Simulation summary

Q: What does HSEsol give for CsNa2Ba2H7 [I4/mmm]?
A: The calculated smallest direct gap is 3.59 eV, the density is 3.49 g/cm^3 and the energy above the convex hull of competing phases is 13 meV/atom.